DFT results

wurtzite zinc(II) oxide, Pt_{Zn}, charge -1, spin 1/2, about Cs symmetry, nucleus: Zn with 4 O at 1.96 to 1.97 Å, 5.02 Å from the atom with the most spin / PBEsol on HSE06 geometries / quadrupole coupling eQVzz/h of ⁶⁷Zn: 1.20 MHz / net spin on the atom (in its Voronoi cell): 0.007 electrons